Relaxed structures from a DFT study of these cases:
- an O vacancy with added H near the interface of Al2O3 on GaN(0001)
- an O vacancy near the interface of Al2O3 on GaN(0001)

They can include metastable forms and reference structures, such as a clean host or a free molecule. Learned potentials proposed many of the starting structures, and made any amorphous part.

A periodic cell (Al52Ga75H5N75O78, charge -4, net moment 1 μB), relaxed in r2SCAN:
285
Lattice="11.4785 0 0 -0.4415 11.47 0 -0.3313 -0.3754 23.6772" pbc="T T T"
N 2.526 3.997 0.047
N 7.865 5.493 0.018
N 0.799 10.079 0.033
N 8.739 2.454 0.101
N 10.953 4.78 0.118
N 6.966 8.55 0.142
N 6.54 0.167 0.221
N 0.337 1.683 0.177
N 4.753 6.254 0.162
N 1.686 7.053 0.241
N 3.91 9.356 0.181
N 10.043 7.831 0.292
N 9.155 10.894 0.275
Ga 5.16 1.481 0.663
Ga 2.162 2.187 0.686
Ga 7.352 3.736 0.67
Ga 4.31 4.455 0.737
Ga 2.549 10.62 0.742
Ga 8.296 0.73 0.848
Ga 10.476 3.001 0.765
Ga 1.23 5.231 0.789
Ga 9.574 6 0.8
Ga 6.559 6.745 0.767
Ga 3.483 7.564 0.812
Ga 0.345 8.35 0.83
Ga 5.67 9.823 0.823
Ga 10.971 11.334 0.793
Ga 8.682 9.088 0.884
N 5.181 1.436 2.655
N 2.107 2.194 2.661
N 10.494 2.964 2.715
N 7.389 3.725 2.668
N 4.303 4.481 2.701
N 1.223 5.255 2.732
N 9.604 6.009 2.748
N 6.527 6.781 2.727
N 3.434 7.555 2.749
N 2.537 10.614 2.705
N 10.947 11.367 2.736
N 8.28 0.687 2.774
N 0.348 8.322 2.764
N 8.717 9.087 2.806
N 5.645 9.849 2.759
Ga 3.428 0.93 3.339
Ga 5.634 3.207 3.333
Ga 6.5 0.179 3.37
Ga 0.35 1.691 3.357
Ga 8.718 2.479 3.373
Ga 2.545 3.966 3.355
Ga 10.936 4.741 3.382
Ga 7.834 5.49 3.364
Ga 4.758 6.262 3.355
Ga 1.669 7.035 3.389
Ga 10.052 7.796 3.391
Ga 6.95 8.561 3.407
Ga 3.865 9.349 3.373
Ga 0.791 10.105 3.4
Ga 9.173 10.88 3.401
N 6.508 0.167 5.321
N 3.419 0.92 5.301
N 0.338 1.679 5.316
N 8.727 2.457 5.33
N 5.636 3.208 5.297
N 2.535 3.968 5.314
N 10.933 4.735 5.334
N 7.838 5.501 5.317
N 4.752 6.273 5.31
N 1.656 7.029 5.335
N 10.05 7.793 5.342
N 6.954 8.574 5.35
N 3.86 9.341 5.324
N 0.774 10.091 5.344
N 9.171 10.868 5.348
Ga 4.307 4.483 5.932
Ga 8.275 0.669 5.975
Ga 5.177 1.433 5.958
Ga 2.097 2.185 5.974
Ga 10.497 2.95 5.981
Ga 7.395 3.723 5.967
Ga 1.216 5.244 5.983
Ga 9.602 6.006 5.972
Ga 6.52 6.781 5.959
Ga 3.423 7.551 5.953
Ga 0.334 8.305 5.989
Ga 8.732 9.078 5.98
Ga 5.623 9.858 5.971
Ga 2.536 10.614 5.976
Ga 10.937 11.372 5.993
N -0.097 -0.114 7.947
N 8.269 0.655 7.93
N 5.161 1.434 7.91
N 2.086 2.178 7.937
N 10.497 2.939 7.942
N 7.396 3.724 7.923
N 4.304 4.493 7.879
N 1.203 5.242 7.948
N 9.592 5.999 7.923
N 6.526 6.8 7.905
N 3.413 7.557 7.9
N 0.329 8.294 7.941
N 8.74 9.074 7.929
N 5.612 9.873 7.921
N 2.517 10.608 7.927
Ga 5.618 3.213 8.53
Ga 2.554 3.963 8.541
Ga 4.752 6.285 8.496
Ga 6.953 8.604 8.532
Ga 6.491 0.189 8.588
Ga 3.41 0.906 8.593
Ga 0.327 1.654 8.622
Ga 8.724 2.435 8.561
Ga 10.897 4.731 8.596
Ga 7.829 5.515 8.579
Ga 1.662 7.033 8.575
Ga 10.044 7.768 8.587
Ga 3.845 9.343 8.554
Ga 0.771 10.066 8.615
Ga 9.172 10.863 8.584
N 4.762 6.306 10.418
N 6.456 0.242 10.548
N 8.729 2.427 10.506
N 5.616 3.225 10.469
N 2.594 3.954 10.5
N 7.796 5.52 10.548
N 10.033 7.733 10.536
N 6.949 8.657 10.466
N 3.829 9.351 10.495
N 9.184 10.863 10.528
N 3.389 0.886 10.56
N 0.315 1.607 10.614
N 10.865 4.728 10.582
N 1.686 7 10.555
N 0.776 9.993 10.578
Ga 1.217 5.191 11.021
Ga 2.092 2.183 11.146
Ga 7.386 3.702 11.066
Ga 4.362 4.546 11.079
Ga 6.484 6.857 11.087
Ga 3.465 7.564 11.104
Ga 8.741 9.084 11.087
Ga 5.593 9.913 11.106
Ga 8.262 0.644 11.203
Ga 5.102 1.51 11.222
Ga 10.47 2.913 11.162
Ga 0.313 8.199 11.233
Ga 2.506 10.572 11.231
Ga 9.523 6.006 11.317
Ga -0.54 11.248 11.29
H 8.287 0.564 12.737
O 7.323 3.331 12.895
O 4.827 4.802 12.909
O 1.168 4.993 12.869
O 6.529 7.381 12.854
O 3.852 7.485 12.911
O 9.001 8.921 12.92
O 5.251 10.004 12.914
O 4.667 2.022 13.027
O 1.864 2.389 12.979
O 10.444 2.993 13.129
O 0.158 7.752 13.091
O -0.338 10.68 13.081
O 2.488 10.752 13.128
O 8.988 6.111 13.191
Al 8.077 7.639 13.69
Al 5.634 3.358 13.774
Al 0.617 3.516 13.771
Al 5.242 8.392 13.839
Al 8.768 2.934 13.908
Al 4.032 6.038 13.939
Al 0.891 6.379 13.939
Al 10.474 9.127 14.046
Al 4.083 10.899 14.055
Al 3.044 2.317 14.339
Al 1.05 10.941 14.294
O 8.706 1.363 14.77
O 2.454 6.214 14.803
O -0.224 5.31 14.897
O 6.935 8.63 14.869
O 5.65 0.427 15.009
O 4.151 3.657 14.987
Al 9.398 5.767 14.965
O 4.222 9.387 15.017
O 5.09 6.827 15.078
O 9.596 7.653 15.11
O 0.5 9.384 15.081
O 3.252 0.715 15.152
O 6.671 2.991 15.246
O 8.961 4.072 15.189
O 9.392 10.278 15.187
O 0.517 0.642 15.271
O 1.488 3.04 15.277
Al 10.207 0.512 15.373
Al 7.081 1.191 15.603
O 7.539 5.994 15.765
Al 7.93 9.672 15.932
Al 6.457 7.367 16.166
Al 7.445 4.26 16.298
H 2.242 10.033 16.306
Al 4.572 0.822 16.513
Al 2.619 6.729 16.54
Al 0.747 2.024 16.609
O 7.309 11.137 16.589
Al 4.297 3.982 16.723
Al 0.02 5.282 16.681
Al 3.756 9.126 16.685
O 10.409 1.615 16.756
O 0.86 6.841 16.848
Al 0.982 9.058 16.783
O 9.833 5.898 16.971
Al 9.602 7.685 17.026
O 7.962 8.344 17.112
O 6.192 1.47 17.221
O 3.844 2.363 17.279
O 5.896 4.517 17.375
O 3.167 5.224 17.416
O 5.32 8.118 17.356
O 10.747 8.982 17.427
O 0.243 3.72 17.471
O 4.074 10.76 17.52
O 8.534 3.868 17.754
Al 9.542 2.476 17.99
Al 7.156 0.37 18.095
O 1.564 1.393 18.119
O 1.565 9.763 18.525
O 8.536 1.194 18.724
Al 9.077 5.402 18.677
Al 3.317 2.299 18.964
O 9.686 7.252 19.011
Al 5.073 7.688 19.032
Al 10.31 9.346 19.112
Al 1.591 -0.059 19.18
Al 5.891 4.642 19.2
Al 0.349 3.521 19.339
O 5.959 10.82 19.306
O -0.592 11.062 19.284
O 10.596 2.247 19.419
O 2.18 3.663 19.394
O 10.713 4.99 19.419
Al 2.933 5.327 19.354
O 4.651 6.016 19.405
O 8.721 10.151 19.378
Al 4.138 10.642 19.372
O 1.644 6.616 19.479
O 3.759 8.804 19.476
O 3.419 0.584 19.607
Al 9.905 0.538 19.67
O 4.832 3.254 19.67
O 7.545 5.219 19.686
Al 1.945 8.417 19.674
Al -0.217 6.685 19.843
O 6.499 8.094 19.932
Al 7.152 9.671 19.856
O 0.101 8.499 20.108
O 1.601 -0.307 21.128
O 6.747 2.079 21.319
O 0.532 3.645 21.281
O 3.059 5.141 21.292
O 3.999 10.615 21.336
O 9.35 0.654 21.394
O 3.413 2.274 21.54
Al 5.248 2.927 21.545
O 5.816 4.77 21.505
O 2.042 8.621 21.488
O 8.968 3.855 21.56
Al 7.61 5.136 21.639
O 10.765 6.312 21.564
O 7.265 9.752 21.628
Al 3.175 0.446 21.674
O 8.025 6.924 21.714
O 4.841 7.631 21.747
Al 2.24 3.639 21.827
O 10.03 9.271 21.752
Al 0.484 9.581 21.776
Al 8.353 2.138 21.9
Al 10.608 4.513 21.924
Al 6.633 8.07 21.886
Al 4.488 5.889 21.983
Al 3.674 8.992 22.003
Al 9.625 7.536 22.15
Al 8.777 10.494 22.134
H -0.018 1.285 22.832
H 6.242 -0.241 22.876
H 1.356 6.709 22.898
N 3.097 0.5 23.638
N 5.265 2.86 23.622

A periodic cell (Al52Ga75H5N75O78, charge -3), relaxed in r2SCAN:
285
Lattice="11.4785 0 0 -0.4415 11.47 0 -0.3313 -0.3754 23.6772" pbc="T T T"
N 2.525 3.997 0.046
N 7.864 5.493 0.021
N 0.798 10.08 0.035
N 8.74 2.454 0.102
N 10.952 4.778 0.116
N 6.967 8.55 0.142
N 6.54 0.166 0.22
N 0.337 1.682 0.176
N 4.753 6.254 0.163
N 1.685 7.053 0.241
N 3.909 9.356 0.179
N 10.043 7.83 0.293
N 9.155 10.894 0.274
Ga 5.159 1.479 0.666
Ga 2.161 2.188 0.688
Ga 7.352 3.736 0.671
Ga 4.309 4.455 0.738
Ga 2.549 10.619 0.742
Ga 8.296 0.729 0.85
Ga 10.476 3.001 0.767
Ga 1.229 5.231 0.789
Ga 9.574 5.998 0.801
Ga 6.559 6.745 0.768
Ga 3.483 7.564 0.813
Ga 0.345 8.35 0.833
Ga 5.669 9.822 0.823
Ga 10.969 11.332 0.796
Ga 8.683 9.087 0.884
N 5.182 1.435 2.654
N 2.107 2.194 2.66
N 10.496 2.963 2.715
N 7.39 3.723 2.666
N 4.303 4.48 2.7
N 1.224 5.254 2.731
N 9.606 6.008 2.747
N 6.528 6.78 2.726
N 3.434 7.554 2.748
N 2.537 10.614 2.704
N 10.948 11.367 2.736
N 8.281 0.686 2.774
N 0.349 8.322 2.764
N 8.717 9.087 2.805
N 5.645 9.848 2.757
Ga 3.428 0.929 3.34
Ga 5.635 3.207 3.333
Ga 6.501 0.179 3.371
Ga 0.35 1.69 3.359
Ga 8.719 2.479 3.374
Ga 2.545 3.966 3.357
Ga 10.938 4.741 3.384
Ga 7.834 5.489 3.365
Ga 4.759 6.261 3.356
Ga 1.669 7.033 3.391
Ga 10.053 7.795 3.392
Ga 6.95 8.561 3.408
Ga 3.865 9.348 3.373
Ga 0.792 10.104 3.401
Ga 9.173 10.88 3.402
N 6.509 0.168 5.321
N 3.418 0.921 5.302
N 0.339 1.68 5.318
N 8.729 2.458 5.331
N 5.637 3.209 5.296
N 2.534 3.969 5.317
N 10.933 4.736 5.336
N 7.839 5.502 5.317
N 4.752 6.274 5.31
N 1.656 7.028 5.338
N 10.05 7.794 5.342
N 3.86 9.342 5.324
N 0.775 10.092 5.345
N 9.171 10.869 5.349
N 6.955 8.575 5.35
Ga 4.308 4.484 5.931
Ga 8.276 0.67 5.975
Ga 5.177 1.433 5.958
Ga 2.097 2.186 5.977
Ga 10.498 2.951 5.983
Ga 7.396 3.724 5.967
Ga 1.215 5.245 5.986
Ga 9.602 6.007 5.972
Ga 6.521 6.782 5.959
Ga 3.424 7.552 5.953
Ga 0.335 8.306 5.989
Ga 8.732 9.079 5.981
Ga 5.623 9.858 5.971
Ga 2.536 10.614 5.977
Ga 10.938 11.372 5.994
N -0.096 -0.113 7.949
N 8.27 0.657 7.932
N 5.16 1.434 7.91
N 2.085 2.179 7.943
N 10.499 2.941 7.947
N 7.397 3.725 7.924
N 4.305 4.494 7.879
N 9.592 6.001 7.924
N 6.528 6.801 7.906
N 3.414 7.559 7.902
N 0.33 8.295 7.943
N 8.742 9.076 7.931
N 5.613 9.874 7.921
N 2.517 10.61 7.928
N 1.201 5.242 7.957
Ga 5.619 3.214 8.526
Ga 2.556 3.965 8.54
Ga 4.753 6.286 8.494
Ga 6.954 8.605 8.531
Ga 6.492 0.19 8.587
Ga 3.411 0.907 8.592
Ga 0.328 1.654 8.623
Ga 8.725 2.436 8.56
Ga 10.895 4.734 8.596
Ga 7.829 5.516 8.576
Ga 1.664 7.035 8.574
Ga 10.045 7.77 8.586
Ga 3.846 9.345 8.552
Ga 0.772 10.066 8.614
Ga 9.173 10.864 8.584
N 4.764 6.306 10.417
N 6.456 0.244 10.548
N 8.731 2.433 10.505
N 5.615 3.226 10.465
N 2.592 3.957 10.5
N 7.798 5.52 10.546
N 10.037 7.735 10.535
N 6.952 8.657 10.466
N 3.83 9.354 10.494
N 9.186 10.866 10.53
N 3.387 0.889 10.559
N 0.316 1.612 10.615
N 10.865 4.732 10.583
N 1.688 7.004 10.554
N 0.776 9.996 10.578
Ga 1.218 5.197 11.02
Ga 7.383 3.703 11.063
Ga 4.362 4.546 11.075
Ga 6.486 6.857 11.086
Ga 3.47 7.567 11.101
Ga 8.742 9.088 11.087
Ga 5.596 9.914 11.105
Ga 8.262 0.649 11.203
Ga 5.103 1.511 11.218
Ga 2.095 2.187 11.15
Ga 10.47 2.916 11.16
Ga 0.316 8.203 11.231
Ga 2.508 10.574 11.229
Ga 9.522 6.011 11.31
Ga -0.539 11.251 11.29
H 8.297 0.578 12.737
O 7.321 3.335 12.89
O 4.817 4.796 12.905
O 1.167 5.002 12.864
O 6.539 7.375 12.853
O 3.857 7.484 12.906
O 9.008 8.922 12.918
O 5.257 10.001 12.912
O 4.668 2.018 13.017
O 1.858 2.399 12.98
O 10.44 3.002 13.119
O 0.167 7.758 13.088
O -0.331 10.694 13.081
O 2.492 10.75 13.121
O 9.005 6.109 13.178
Al 8.087 7.638 13.689
Al 5.629 3.352 13.77
Al 0.609 3.531 13.775
Al 5.25 8.389 13.838
Al 8.763 2.931 13.906
Al 4.035 6.04 13.935
Al 0.896 6.386 13.94
Al 10.479 9.138 14.045
Al 4.086 10.892 14.049
Al 3.031 2.318 14.344
Al 1.06 10.954 14.301
O 8.705 1.361 14.77
O 2.459 6.213 14.8
O -0.217 5.303 14.892
O 6.94 8.628 14.866
O 5.64 0.432 15.006
O 4.15 3.647 14.985
Al 9.403 5.763 14.96
O 4.226 9.383 15.015
O 3.235 0.709 15.147
O 5.095 6.824 15.075
O 9.6 7.648 15.104
O 0.504 9.392 15.079
O 6.673 2.991 15.239
O 8.965 4.069 15.185
O 9.394 10.277 15.188
O 0.513 0.648 15.276
O 1.482 3.044 15.278
Al 10.204 0.512 15.38
Al 7.076 1.189 15.6
O 7.545 5.993 15.757
Al 7.93 9.671 15.931
Al 6.461 7.365 16.163
Al 7.447 4.259 16.292
H 2.246 10.025 16.307
Al 4.566 0.819 16.51
Al 2.625 6.726 16.539
Al 0.743 2.027 16.614
O 7.304 11.136 16.587
Al 4.297 3.978 16.721
Al 0.026 5.281 16.678
Al 3.761 9.123 16.683
O 10.405 1.618 16.761
O 0.863 6.844 16.836
Al 0.983 9.054 16.78
O 9.839 5.895 16.97
Al 9.604 7.682 17.021
O 7.965 8.341 17.109
O 6.188 1.47 17.217
O 3.838 2.359 17.277
O 5.895 4.517 17.369
O 3.165 5.218 17.417
O 5.324 8.117 17.355
O 10.748 8.978 17.427
O 0.248 3.724 17.476
O 4.072 10.759 17.521
O 8.531 3.869 17.753
Al 9.532 2.473 17.995
Al 7.148 0.369 18.093
O 1.561 1.397 18.128
O 1.564 9.762 18.528
O 8.528 1.19 18.728
Al 9.078 5.4 18.678
Al 3.31 2.296 18.961
O 9.686 7.246 19.013
Al 5.072 7.686 19.03
Al 10.31 9.345 19.109
Al 1.589 -0.06 19.182
Al 5.889 4.639 19.193
Al 0.346 3.516 19.341
O 5.955 10.818 19.307
O -0.594 11.061 19.288
O 10.589 2.245 19.422
O 2.178 3.661 19.407
O 10.708 4.984 19.434
Al 2.931 5.325 19.353
O 4.65 6.014 19.407
O 8.721 10.147 19.386
Al 4.135 10.64 19.371
O 1.639 6.614 19.478
O 3.758 8.801 19.483
O 3.415 0.582 19.612
Al 9.9 0.535 19.671
O 4.831 3.253 19.67
O 7.542 5.214 19.688
Al 1.943 8.415 19.674
Al -0.22 6.682 19.846
O 6.497 8.091 19.934
Al 7.149 9.669 19.854
O 0.097 8.498 20.112
O 1.596 -0.304 21.136
O 6.744 2.075 21.326
O 0.53 3.635 21.287
O 3.055 5.145 21.296
O 3.997 10.615 21.34
O 9.351 0.653 21.398
O 3.415 2.273 21.546
Al 5.246 2.928 21.544
O 5.814 4.768 21.513
O 2.039 8.619 21.49
O 8.964 3.852 21.563
Al 7.607 5.134 21.637
O 10.766 6.312 21.569
O 7.261 9.751 21.628
Al 3.174 0.445 21.675
O 8.024 6.922 21.716
Al 2.24 3.639 21.823
O 4.842 7.63 21.751
O 10.03 9.271 21.758
Al 0.483 9.58 21.775
Al 8.35 2.136 21.901
Al 10.606 4.512 21.918
Al 6.633 8.069 21.884
Al 4.487 5.889 21.982
Al 3.672 8.989 22
Al 9.623 7.535 22.15
Al 8.774 10.491 22.132
H -0.019 1.284 22.832
H 6.242 -0.241 22.876
H 1.355 6.71 22.897
N 3.095 0.501 23.641
N 5.264 2.859 23.628

A periodic cell (Al52Ga75H5N75O78, charge +1), relaxed in r2SCAN:
285
Lattice="11.4785 0 0 -0.4415 11.47 0 -0.3313 -0.3754 23.6772" pbc="T T T"
N 7.866 5.497 0.04
N 0.8 10.092 0.046
N 8.748 2.454 0.111
N 2.532 4.007 0.056
N 10.961 4.784 0.121
N 6.539 0.172 0.236
N 0.338 1.69 0.194
N 4.751 6.265 0.179
N 6.963 8.555 0.163
N 3.903 9.365 0.196
N 1.686 7.065 0.259
N 10.045 7.838 0.305
N 9.163 10.902 0.285
Ga 5.157 1.483 0.668
Ga 2.157 2.204 0.701
Ga 7.36 3.738 0.676
Ga 4.312 4.466 0.747
Ga 10.479 3.011 0.777
Ga 1.232 5.242 0.797
Ga 9.582 6.004 0.806
Ga 6.559 6.75 0.782
Ga 3.482 7.573 0.829
Ga 0.345 8.36 0.842
Ga 5.666 9.829 0.835
Ga 2.546 10.63 0.754
Ga 10.973 11.341 0.808
Ga 8.299 0.732 0.857
Ga 8.684 9.093 0.892
N 5.181 1.444 2.662
N 2.108 2.207 2.673
N 10.499 2.975 2.727
N 7.393 3.731 2.675
N 4.304 4.49 2.712
N 1.227 5.265 2.742
N 6.529 6.789 2.74
N 2.538 10.625 2.717
N 10.951 11.377 2.749
N 8.284 0.694 2.783
N 9.61 6.017 2.757
N 3.435 7.565 2.765
N 0.351 8.333 2.776
N 8.719 9.095 2.814
N 5.645 9.857 2.77
Ga 3.428 0.94 3.342
Ga 5.637 3.217 3.332
Ga 6.503 0.188 3.371
Ga 0.351 1.7 3.361
Ga 8.722 2.487 3.374
Ga 2.546 3.979 3.362
Ga 10.94 4.753 3.388
Ga 7.838 5.5 3.366
Ga 4.76 6.273 3.361
Ga 1.669 7.045 3.397
Ga 10.054 7.806 3.395
Ga 6.952 8.571 3.413
Ga 3.866 9.359 3.379
Ga 0.792 10.113 3.409
Ga 9.175 10.887 3.404
N 6.509 0.182 5.324
N 3.416 0.935 5.305
N 0.338 1.691 5.322
N 8.729 2.471 5.332
N 5.636 3.225 5.296
N 2.533 3.984 5.325
N 10.934 4.751 5.344
N 7.839 5.517 5.321
N 4.752 6.291 5.319
N 1.654 7.044 5.347
N 10.052 7.809 5.349
N 3.86 9.357 5.333
N 6.956 8.588 5.358
N 0.774 10.103 5.355
N 9.173 10.88 5.353
Ga 5.177 1.449 5.946
Ga 4.309 4.5 5.926
Ga 11.378 -0.087 5.993
Ga 8.28 0.681 5.965
Ga 2.095 2.199 5.97
Ga 10.499 2.964 5.974
Ga 7.397 3.739 5.957
Ga 1.215 5.263 5.986
Ga 9.6 6.025 5.97
Ga 6.522 6.796 5.958
Ga 3.422 7.567 5.952
Ga 0.333 8.319 5.995
Ga 8.733 9.091 5.983
Ga 5.626 9.871 5.969
Ga 2.534 10.628 5.975
N 8.282 0.669 7.923
N 5.161 1.453 7.897
N 2.083 2.193 7.937
N 10.505 2.952 7.937
N 7.4 3.741 7.914
N 4.306 4.514 7.877
N 9.59 6.022 7.925
N 6.527 6.817 7.91
N 3.412 7.576 7.906
N 8.743 9.088 7.939
N 5.619 9.887 7.926
N 2.515 10.624 7.929
N -0.098 -0.105 7.953
N 1.203 5.264 7.962
N 0.329 8.308 7.957
Ga 8.727 2.453 8.537
Ga 5.621 3.231 8.506
Ga 2.556 3.978 8.519
Ga 4.752 6.307 8.488
Ga 6.96 8.617 8.536
Ga 3.846 9.363 8.54
Ga 6.501 0.215 8.555
Ga 3.413 0.924 8.573
Ga 0.327 1.661 8.61
Ga 10.889 4.748 8.569
Ga 7.828 5.53 8.567
Ga 1.667 7.057 8.58
Ga 10.042 7.789 8.596
Ga 0.77 10.083 8.613
Ga 9.173 10.872 8.591
N 5.612 3.251 10.447
N 4.757 6.335 10.42
N 6.475 0.283 10.513
N 3.39 0.911 10.538
N 8.732 2.457 10.479
N 2.585 3.973 10.48
N 10.859 4.742 10.546
N 7.795 5.537 10.542
N 6.95 8.671 10.484
N 3.832 9.382 10.491
N 9.181 10.871 10.548
N 0.316 1.616 10.608
N 1.694 7.032 10.583
N 10.034 7.756 10.557
N 0.773 10.019 10.586
Ga 7.383 3.715 11.045
Ga 4.352 4.564 11.029
Ga 1.209 5.21 10.981
Ga 5.602 9.965 11.041
Ga 2.097 2.2 11.132
Ga 10.47 2.926 11.124
Ga 6.486 6.868 11.086
Ga 3.484 7.602 11.11
Ga 8.735 9.099 11.14
Ga 8.27 0.682 11.186
Ga 5.113 1.528 11.181
Ga 0.311 8.233 11.243
Ga 2.508 10.605 11.205
Ga 9.528 6.013 11.284
Ga -0.548 11.256 11.301
H 8.34 0.666 12.726
O 1.071 4.991 12.807
O 7.312 3.325 12.871
O 4.8 4.825 12.872
O 6.535 7.355 12.884
O 3.97 7.582 12.938
O 5.289 10.145 12.865
O 4.702 1.973 12.993
O 1.852 2.403 12.96
O 8.97 8.915 12.987
O 10.424 2.963 13.088
O 0.164 7.819 13.128
O -0.352 10.646 13.116
O 2.486 10.779 13.105
O 9.06 6.079 13.163
Al 5.582 3.384 13.707
Al 0.58 3.524 13.743
Al 8.106 7.555 13.726
Al 5.333 8.565 13.718
Al 8.767 2.906 13.862
Al 4.064 6.083 13.891
Al 0.848 6.372 13.881
Al 4.063 10.997 14.004
Al 10.497 9.117 14.088
Al 1.055 11 14.287
Al 2.965 2.344 14.361
O 2.44 6.236 14.632
O 8.614 1.336 14.825
O -0.199 5.291 14.883
O 6.846 8.502 14.92
O 5.602 0.482 15.038
O 4.12 3.613 14.956
Al 9.445 5.704 14.951
O 4.35 9.471 15.02
O 9.601 7.645 15.12
O 0.483 0.696 15.199
O 3.198 0.715 15.158
O 6.594 3.114 15.2
O 8.983 4.008 15.173
O 0.66 9.479 15.206
O 1.464 3.077 15.25
O 9.314 10.296 15.338
Al 10.196 0.529 15.371
O 4.818 6.554 15.423
Al 6.968 1.409 15.496
O 7.545 5.943 15.59
Al 7.925 9.473 16.004
Al 6.406 7.165 16.196
Al 7.477 4.269 16.28
Al 2.852 6.689 16.308
Al 4.523 0.951 16.509
Al 0.732 2.072 16.589
Al 5.032 9.704 16.604
O 10.412 1.697 16.68
Al 4.344 4.068 16.672
Al 0.115 5.293 16.663
O 0.995 6.87 16.734
H 2.829 8.295 16.69
Al 0.929 8.783 16.82
O 6.727 10.512 16.757
O 9.89 5.822 16.951
Al 9.583 7.56 17.093
O 7.926 8.097 17.124
O 6.324 1.505 17.152
O 3.909 2.446 17.301
O 5.942 4.604 17.367
O 3.186 5.277 17.375
O 5.357 8.12 17.381
O 10.704 8.868 17.421
O 0.311 3.75 17.478
O 4.129 10.91 17.524
O 8.519 3.852 17.756
Al 9.505 2.44 17.947
O 1.567 1.386 18.04
Al 7.096 0.288 18.062
O 1.565 9.707 18.334
O 8.591 1.016 18.517
Al 9.1 5.338 18.732
Al 3.37 2.341 19
O 9.69 7.163 19.018
Al 1.592 -0.075 19.068
Al 5.053 7.718 19.084
Al 10.309 9.335 19.089
Al 5.905 4.666 19.215
O -0.588 11.041 19.197
Al 0.352 3.487 19.335
Al 2.918 5.347 19.339
O 10.551 2.228 19.376
O 2.195 3.671 19.388
O 4.642 6.034 19.386
O 1.636 6.641 19.429
O 8.717 10.096 19.382
Al 4.121 10.672 19.439
O 5.931 10.858 19.384
O 10.73 4.948 19.476
O 3.734 8.844 19.461
Al 9.909 0.502 19.628
O 3.389 0.587 19.57
O 4.871 3.262 19.678
O 7.557 5.2 19.715
Al 1.932 8.442 19.656
Al -0.209 6.667 19.864
Al 7.142 9.7 19.913
O 6.486 8.124 19.956
O 0.102 8.511 20.073
O 1.587 -0.324 21.081
O 6.761 2.087 21.328
O 0.538 3.593 21.288
O 3.045 5.161 21.29
O 9.345 0.644 21.355
O 3.962 10.631 21.356
O 3.418 2.275 21.522
O 5.808 4.788 21.523
O 2.027 8.619 21.479
Al 5.266 2.937 21.561
O 8.975 3.856 21.579
O 10.785 6.321 21.583
Al 3.133 0.454 21.685
Al 7.611 5.136 21.662
O 8.023 6.928 21.73
O 7.27 9.759 21.671
Al 2.246 3.645 21.829
O 4.828 7.644 21.75
O 10.046 9.271 21.76
Al 0.48 9.587 21.78
Al 8.366 2.139 21.908
Al 10.624 4.506 21.913
Al 6.632 8.074 21.91
Al 4.474 5.899 21.999
Al 3.652 8.996 22.021
Al 8.793 10.498 22.145
Al 9.627 7.535 22.162
H -0.015 1.299 22.85
H 6.247 -0.236 22.892
H 1.357 6.721 22.916
N 5.267 2.864 23.639
N 3.081 0.515 23.65
